DFT results

formula  symmetry  case  experiment  functional  remark  result
SrB2O4  Pbcn  -  -  r2SCAN meta-GGA  -  E_f -2.92 eV atom⁻¹
cuprorivaite (calcium copper silicate)  -  -  -  r²SCAN+U  -  elastic shear modulus 42 GPa; Young modulus 111 GPa
InSe3  P1, No. 1  -  -  Boltzmann equation in the hybrid HSE06+D3  relaxed again to a volume 10% smaller than its try's  max-to-min anisotropy ratio of the phonon thermal conductivity at 300 K from HSE06 BTE calculations 4.27; wave-like tunneling fraction of κL at 300 K from the Boltzmann transport equation with HSE06 6.29 %; mean relative phonon linewidth at 300 K (BTE, HSE06) 2.38 %; lowest principal lattice thermal conductivity (LTC) at 300 K from an HSE06 phonon BTE calculation 0.50 W/mK; κl,avg (HSE06, T = 300 K) 1.14 W/mK
PaV3O6  R3  -  -  HSE06, on the structure from r²SCAN, of the electrons alone, at long wavelengths  -  birefringence Δn 1.027; RI 2.860
LiBiSiO4  Pnma, No. 62  -  -  r²SCAN with independent particles and HSE06's gap, where absorption reaches 1 per μm  by direct transitions alone, 0.44 eV above the indirect gap  optical absorption edge taken at α = 1 μm⁻¹ 5.13 eV
TiTcB2(201)  Pnma, No. 62  -  -  r2SCAN meta-GGA  -  work function φ 4.38 eV
GdVO4  I41/amd  -  -  HSE06 hybrid DFT  -  computed smallest valence-to-conduction band separation at the same k-point 4.52 eV; computed Eg (with SOC) 4.52 eV
Hf2Ti2N3(101)  C2/m, No. 12  -  -  r2SCAN meta-GGA  -  work function φ 2.76 eV
Ba2Lu2O5  Ima2  -  -  r²SCANh  -  computed Eg 3.48 eV
YScSe3  Pnma  (121) surface  -  r2SCAN meta-GGA  -  ionization potential 5.92 eV
Zn3BeS4  R3m, No. 160  temperature: 300, grain: 20, mass of: Be, mass: 65.4  -  Boltzmann equation in r²SCAN, with Be's mass set to 65.4  -  wave-like tunneling fraction of the lattice thermal conductivity at 300 K from the Boltzmann transport equation in r2SCAN with the mass of one element altered 2.31 %; four-phonon scattering fraction for heat-carrying modes at 300 K from the Boltzmann transport equation with r2SCAN and an altered atomic mass for one element 10.2 %; phonon MFP at 50% κL accumulation at 300 K from the r2SCAN BTE with the atomic mass of one element modified 104.7 nm; BTE-calculated LTC along the a axis at 300 K using r2SCAN with one element assigned a different mass 13.70 W/mK; b-axis lattice thermal conductivity at 300 K (BTE, r2SCAN) with the atomic mass of one element changed 13.70 W/mK; phonon thermal conductivity in the c direction at 300 K from the BTE with r2SCAN force constants and one element assigned a different mass 15.89 W/mK
strontium disilicide (SrSi2)  P6/mmm, No. 191  -  -  r²SCAN, from the Fermi surface  -  average unscreened plasma frequency 5.94 eV
HoZnAsO  R-3m, No. 166  -  -  r²SCAN+rVV10, harmonic  -  min ω_opt(Γ) (r2SCAN, < 0 if imaginary) 67 cm⁻¹; r2SCAN maximum zone-center phonon frequency without the nonanalytic correction 481 cm⁻¹; r2SCAN frequency of the softest cell-doubling mode (imaginary shown as negative) 32 cm⁻¹; largest imaginary phonon frequency (r2SCAN, given as negative, 0 if none) 0 cm⁻¹; highest lattice vibrational frequency from the r2SCAN meta-GGA 583 cm⁻¹; centre of gravity of the r²SCAN vibrational density of states 210 cm⁻¹
Tl2TcCl6  Fm-3m, No. 225  -  -  r2SCAN meta-GGA  -  TDDFT absorption depth at 30.4 nm 34.8 nm; TDDFT absorption depth at 58.4 nm 13.5 nm; TDDFT reflectance at 30.4 nm 0.22 %; TDDFT reflectance at 58.4 nm 5.4 %
Zr11VO24  P1, No. 1  -  -  r2SCAN meta-GGA  -  elastic shear modulus 87 GPa; Young modulus 229 GPa
orthorhombic cadmium orthostannate  -  -  -  r²SCAN, of the electrons alone, at long wavelengths  -  birefringence Δn 0.019; RI 2.173
K2MgSnTe4  I-42m, No. 121  -  -  r²SCAN+rVV10  -  lattice contribution to the thermal conductivity at 300 K, maximized over direction (Boltzmann equation, r2SCAN functional) 2.00 W/mK
CsPt2Bi2  I4/mmm, No. 139  -  -  G₀W₀@r²SCAN  -  G0W0 electron lifetime at 2 eV 4.1 fs; λ_IMFP of electrons at an energy of 2 eV (G0W0) 3.0 nm; λ_IMFP of electrons at an energy of 5 eV (G0W0) 1.63 nm; quasihole lifetime at 2 eV from one-shot GW 6.6 fs; inelastic mean free path (IMFP) of 2 eV holes from G₀W₀ 2.0 nm
Ta2V3Mn  R-3m, No. 166  -  -  r²SCAN+rVV10  -  elastic shear modulus 102 GPa; Young modulus 267 GPa
InPS4  I-4, No. 82  -  -  HSEsol  -  magnetization M 0.00 μB/atom
RbTiTaO5(001)  Pnma, No. 62  -  -  r2SCAN meta-GGA  -  specific surface energy 0.32 J/m^2
La2Si3O9  P63/m  -  -  r2SCAN meta-GGA  -  lattice contribution to the thermal conductivity along a at 300 K (Boltzmann transport, r2SCAN functional) 3.12 W/mK; lattice thermal conductivity along the b axis at 300 K (BTE, r2SCAN) 3.12 W/mK; κL along c at 300 K (r2SCAN-BTE) 2.80 W/mK; Λ50 at 300 K (phonon BTE, r2SCAN) 14.3 nm; average lattice thermal conductivity κL at 300 K without isotope scattering (Boltzmann transport equation, r2SCAN) 3.03 W/mK; four-phonon scattering fraction for heat-carrying modes at 300 K from the Boltzmann transport equation with r2SCAN 14.9 %
Ag2MgSiSe4  Pc, No. 7  -  -  r2SCAN meta-GGA  -  magnetization M 0.00 μB/atom
FeAlF5  Immm, No. 71  -  -  r²SCAN+U  -  minimum zone-centre optical phonon frequency over the two magnetic orderings 25 cm⁻¹; spin-phonon frequency shift Δω at Γ 1 cm⁻¹
Y4BTe3  Cmmm, No. 65  -  -  Meep, on r²SCAN  -  ER of the wire-grid polarizer (WGP) at 365 nm 16.0 dB; wire-grid polarizer transmittance at 365 nm 72 %
perovskite gadolinium chromite(001)  -  -  -  r²SCAN+U  -  specific surface energy 1.76 J/m^2
Ca2(O2)F2  C2/m, No. 12  -  -  evGW0 from r²SCAN  -  evGW0 direct band gap 8.55 eV
CaPt2Au4  I4/mmm  -  -  r2SCAN meta-GGA  -  K0 145 GPa
NaGaS2  I-42d, No. 122  -  -  phonons at Γ and the response to a field (r²SCAN)  -  total (electronic + ionic) dielectric constant passed to AMSET 7.9; effective polar-optical-phonon (POP) energy 37 meV
ZrFe3Ge2  P63/mmc  (10-14) surface  -  r2SCAN meta-GGA  -  specific surface energy 1.66 J/m^2
CuPt-type InGaP2  -  -  band gap 1.8 eV (spontaneously ordered sample, approximate value)  HSE06 hybrid DFT  -  computed smallest valence-to-conduction band separation at the same k-point 1.49 eV
GdTaSi  P4/nmm  -  -  r2SCAN meta-GGA  -  E_f -0.66 eV atom⁻¹